Calculations on CeRhAsN in P4/nmm with DFT-HSE06 yield a calculated band gap of 0.0 eV.
With DFT-r2SCAN, we obtain for Pd2AuZn in P4/mmm a calculated band gap of 0.0 eV.
Calculations on Cs4RbNp3O12 in Immm with DFT-HSE06 yield a calculated band gap of 2.8 eV.
Calculations on Li4Mn3SnO8 in C2/m with DFT-HSE06 yield a calculated band gap of 2.1 eV.
Calculations on Ba3MgPtO6 in R-3c with DFT-HSE06 yield a calculated band gap of 4.4 eV.
With DFT-HSE06, we obtain for C10H13NO2S in P-1 a calculated band gap of 5.0 eV.
Calculations on CrP2O7 in P2_1 with r²SCAN+U yield a calculated band gap of 0.6 eV.
Calculations on Ba5Ag2F12 in C2/m with DFT-HSE06 yield a calculated band gap of 4.6 eV.